DFT-r2SCAN predicts that LuC8 in P6/mmm has a net magnetic moment of 0.00 μB/atom.
r2SCAN+U predicts that Ba2CrTaO6 in P63/mmc has a net magnetic moment of 0.00 μB/atom.
DFT-r2SCAN gives NaScTi2O6 in R3 a net magnetic moment of 0.00 μB/atom.
DFT-r2SCAN gives Dy2Pd2Pb in P4/mbm (remark: 4f moments left out) a net magnetic moment of 0.00 μB/atom.
r2SCAN+D3 predicts that BiSbTe3 in R3m has a net magnetic moment of 0.00 μB/atom.
r2SCAN+rVV10 predicts that Cs3FeBr5 in I4/mcm (remark: the magnetic order is undecided) has a net magnetic moment of 0.44 μB/atom.
DFT-PBE predicts that Rb2HgO2 in I4/mmm has a net magnetic moment of 0.00 μB/atom.
DFT-r2SCAN gives CaBeSiO4 in P1 a net magnetic moment of 0.00 μB/atom.
DFT-r2SCAN predicts that TaW2Ga in Fm-3m has a net magnetic moment of 0.00 μB/atom.
DFT-r2SCAN gives PdTeSe in P3m1 a net magnetic moment of 0.00 μB/atom.
r2SCAN+rVV10 gives Rb4CoO2I2 in Immm a net magnetic moment of 0.00 μB/atom.
DFT-r2SCAN gives CaMn2Al2 in Immm a net magnetic moment of 0.00 μB/atom.